Calculated properties

clean MgO(100) surface, one impact of a neutral 50 eV Ar atom, normal incidence, aimed 0.1 Å from the highest atom (O), path passing 0.09 Å from O at the top and 0.10 Å from Mg 2.1 Å below the top, slab at 0 K | RPBE molecular dynamics (remark: not checked against measurements; one trajectory, not a mean) | Ar projectile depth at deepest penetration (from the topmost host atom, positive downward): 0.53 angstrom | maximum recoil energy of any slab atom: 20.80 eV
Al2O3/4H-SiC(0001) interface with one nearby Si atom replaced by C, site bound to 4 C in 4H-SiC, 0.6 Å from interface 2, where its (000-1) carbon face meets Al2O3 | DFT-HSE06 (remark: one site in one model; includes a wider rearrangement of the stack; not converged with the cell's size; this method missed its lab check) | thermodynamic transition level ε(-1/-2) relative to the 4H-SiC valence band maximum: 2.63 eV | E_C − E(-1/-2) for 4H-SiC: 0.50 eV | trap energy E_T − E_V for the -1/-2 transition, with respect to the a-Al2O3 valence band: 5.09 eV | E_C − E_t (-1/-2, a-Al2O3): 0.35 eV
the reaction CoCp(CO)2* → Co(CO)2* + (Cp)* on Si-terminated CoSi2(111) precovered with 3.4 (Cp) per nm², 1.49 nm² cell | optB88-vdW//rev-vdW-DF2 (remark: the same calculation in rev-vdW-DF2 missed its lab check on clean surfaces' barriers; the barrier may be far too high, as the path may not begin at the reactant's lowest pose; the layer rearranges into a higher form than its reference, and a lower one may exist; the search may have missed a lower arrangement of the layer; DFT didn't follow the whole path) | activation barrier relative to the adsorbed reactant: 1.79 eV | transition-state level on the energy profile, with the gas-phase reactant as zero: 0.95 eV
reaction of F⁻ with the Si(SiH3)3–Br cluster model of halogen-etched Si that breaks the Si–Br bond in water, 1 M etchant, 3 more waters treated explicitly, associative channel | ωB97M-V/C-PCM//B3LYP-D4 (remark: this method missed its lab check; the change with temperature is unreliable; rough, as its top isn't a saddle) | log10(k_Eyring/s⁻¹) per bond at 80 °C with 1 mol/L etchant: 5.2
h-BN (P63/mmc), Al on B's site, at the measured lattice, charge -1, spin 1/2, about Cs symmetry, nucleus: B with 3 N at 1.49 to 1.50 Å, with the most spin | r2SCAN on HSE06 geometries (remark: this charge is never the stable one; in a test radical the isotropic part was over 25% off the all-electron value) | ¹¹B isotropic HFCC: 67.0 MHz | axial part b of the boron-11 hyperfine tensor (where A∥ = a + 2b): 21.3 MHz
PbZrO3 (Pbam), Au on Pb's site, on the 4h site with 8 O neighbours at a mean 2.73 Å | G0W0 from r2SCAN + r2SCAN relaxation energies (remark: spin-orbit coupling matters here, and is left out; less sure for a partly filled d or f shell; the host's gap is unsure; not converged with the cell's size; not checked against measurements) | (+/−) thermodynamic transition level above the valence band edge: 1.23 eV | (−/3−) thermodynamic transition level above the valence band edge: 2.79 eV
amorphous In-Ga mixed oxide with a molar In-to-Ga ratio of 1:1, O atom (bonded to 4 In; to 5 In without the defect; 3.66 Å from the defect) at an O vacancy holding one H (charge +1; as H on metal; the missing O was bonded to 3 In and 1 Ga; nearest metals In at 2.5 Å, In at 2.5 Å, In at 2.7 Å, Ga at 2.7 Å and In at 3.0 Å) | DFT-r2SCAN (remark: not checked against measurements; a learned potential made the glass; includes a lasting rearrangement of the glass; without the cell's charged background, about 0.2 eV higher per unit of positive charge; with the core hole its sign may differ) | initial-state contribution to the O 1s binding energy shift from the average over O atoms in the defect-free film: -0.14 eV | initial-state oxygen 1s core-electron binding energy minus that of the same atom without the defect: -0.34 eV
elementary step HCHO* → CH2* + O* on CH2CHCH2-covered Rh(111) with 3.0 preadsorbed CH2CHCH2 per nm², 1.01 nm² of surface per periodic cell | r2SCAN+rVV10//rev-vdW-DF2 (remark: not checked against measurements; the slab's lower magnetic state isn't used) | energy change of the surface reaction, each species adsorbed on its own: -0.31 eV
beta-Ga2O3, point defect K_Ga, charge -1, spin 1/2, on the Ga site with 6 O at a mean 2.00 Å, about C1 symmetry, nucleus: Ga with 4 O at 1.81 to 1.91 Å, 1.91 Å from the atom with the most spin | DFT-HSE06 (remark: this charge is never the stable one; the isotropic part lacks core polarization) | isotropic hyperfine parameter a(⁶⁹Ga): -70.2 MHz | anisotropic part (A∥ − a_iso)/2 of the ⁶⁹Ga hyperfine interaction: 1.57 MHz
zinc-blende InP (F-43m, No. 216), point defect In_P, overall spin moment 2 μB when the defect charge is +2, 3 μB when it is +1 | HSE06 + one-dimensional multiphonon theory (remark: the spin is unsure; from an extrapolated curve; other routes probably dominate; such values missed their lab check badly, and real capture can be far faster) | direct multiphonon electron capture cross-section at room temperature, charge state +2: 1.4e-18 cm² | direct multiphonon electron capture cross-section at 150 K, charge state +2: 2.9e-20 cm² | direct multiphonon electron capture cross-section at 450 K, charge state +2: 5.7e-18 cm² | electron trapping coefficient at room temperature via direct multiphonon emission, trap charge state +2 prior to capture: 5.9e-11 cm³/s | apparent activation energy for thermally activated electron capture, from σ_n(T) near 300 K, capture at charge +2: 0.11 eV
α-cristobalite SiO2(101) with 4.9 single Si-OH groups per nm², reaction O-AlMe(OiPr)* + OH → O-Al(OH)(OiPr)* + Me (ligand's substitution by a radical; following O-H* + AlMe2(OiPr) → O-AlMe(OiPr)* + CH4; the grafted Al is bonded to one O and one OH of the surface), cell cross-section 1.63 nm² parallel to the surface | r2SCAN+rVV10 (remark: the saddle may be that of another motion) | zero-point correction to E_TS, with the separated reactants as the zero of energy: 0.08 eV
diamond cubic Si, Te_Si–Se_Si, charge +1, spin 1/2, about C3v symmetry, nucleus: Si with 4 Si at 2.36 Å, 5.81 Å from the atom with the most spin, mean of 6 alike | r2SCAN on HSE06 geometries (remark: probably depends on the cell's size; sensitive to the k-mesh; the isotropic part lacks core polarization) | isotropic part of the ²⁹Si hyperfine tensor: -16.1 MHz | anisotropic ²⁹Si hyperfine constant b (A∥ = a + 2b): -0.47 MHz
fluorinated anatase TiO2(001) (F_term = 4.7 nm⁻²), etch step HF(g) → F (on 1 Ti) + H (on 1 O), with the surface's Ti-F formed (HF splitting its H-F bond, starting over Ti and O), simulation cell with a 1.28 nm² cross-section parallel to the surface | rev-vdW-DF2//r2SCAN+rVV10 (remark: not checked against measurements) | activation barrier relative to the adsorbed state: 0.06 eV | ΔE_TS (relative to the separated reactants): -0.17 eV | activation energy of the reverse reaction: 0.48 eV | overall activation barrier (maximum energy increase from any state to a subsequent one): 0.06 eV
bilayer of MoSiGeN4 (N-Si-N-Mo-N-Ge-N from the bottom) on MoSiGeN4 (N-Ge-N-Mo-N-Si-N from the bottom) sliding from AbBcBbA BaAcAaB to AbBcBbA CbBaBbC stacking, sites labeled bottom to top, uppercase for anions and lowercase for cations | r2SCAN+rVV10 (remark: not checked against measurements) | peak interlayer shear stress (out of AbBcBbA BaAcAaB stacking): 1366 MPa
H-decorated V_O near the interface between amorphous HfO2 and monolayer MoS2, distance from interface 1 into the amorphous HfO2: 1.1 Å | HSE06+D3(BJ) (remark: one site in one model; one charge is only metastable; the passivant doesn't stay bonded at the defect; includes a wider rearrangement of the stack; this method missed its lab check) | +3/+2 transition energy above the valence-band top of single-layer MoS2: 6.35 eV | +3/+1 transition energy above the valence-band top of single-layer MoS2: 2.37 eV | +2/+1 transition energy above the valence-band top of single-layer MoS2: -1.61 eV
β-Si3N4(0001) (NH2: 6.0 nm⁻², NH: 6.0 nm⁻²), band of the symmetric N-H stretch of weakly hydrogen-bonded NH2 bonded to Si (one mode per cell) at the reacting site after the step Ru(chd)(CO)3 → Ru(chd)(CO)2* + CO (chd = 1,3-cyclohexadiene), cell covering 1.5 square nanometres | DFT-PBEsol (remark: the product may have lower forms) | bond length averaged over the stretching bonds: 1.022 angstrom